With optB88-vdW, we obtain for ordered GeS<sub>1.25</sub>Te<sub>0.75</sub> (Pm) (on the lattice of Hf4S5Te3) a theoretical band gap of 0.0 eV.